Computed values

Task: estimate the DFT-PBEsol result for CaLaSi4 (space group P-3m1, #164) (keeping the SrCaSi4 lattice).
Answer: calculated band-gap energy 0.00 eV